Computed values

r2SCAN predicts that orthorhombic LaGe<sub>2</sub> in Cmmm has a mean Bader charge on lanthanum atoms of 1.47 e and a mean Bader charge on germanium atoms of -0.73 e.
r2SCAN gives MgPtAu in Cmcm a mean Bader charge on magnesium atoms of 1.64 e, a mean Bader charge on platinum atoms of -0.78 e and a mean Bader charge on gold atoms of -0.86 e.
r2SCAN+rVV10 gives SrMgI4 in P2/m a mean Bader charge on strontium atoms of 1.52 e, a mean Bader charge on magnesium atoms of 1.68 e and a mean Bader charge on iodine atoms of -0.80 e.
r2SCAN gives tetragonal Ni<sub>5</sub>CuAl<sub>2</sub> in I4/mmm a mean Bader charge on nickel atoms of -0.71 e, a mean Bader charge on copper atoms of -0.45 e and a mean Bader charge on aluminum atoms of 2.01 e.
r2SCAN gives monoclinic Li<sub>2</sub>BiPuS<sub>4</sub> in P2/m a mean Bader charge on lithium atoms of 0.91 e, a mean Bader charge on bismuth atoms of 1.37 e, a mean Bader charge on plutonium atoms of 1.81 e and a mean Bader charge on sulfur atoms of -1.25 e.
r2SCAN predicts that SrPtSn2 in Cmcm has a mean Bader charge on strontium atoms of 1.42 e, a mean Bader charge on platinum atoms of -1.45 e and a mean Bader charge on tin atoms of 0.01 e.
r2SCAN gives TlCu2S2 in I4/mmm a mean Bader charge on thallium atoms of 0.65 e, a mean Bader charge on copper atoms of 0.54 e and a mean Bader charge on sulfur atoms of -0.87 e.
r2SCAN+rVV10 predicts that trigonal AgNb<sub>2</sub>Se<sub>4</sub> in P3m1 has a mean Bader charge on silver atoms of 0.33 e, a mean Bader charge on niobium atoms of 1.45 e and a mean Bader charge on selenium atoms of -0.81 e.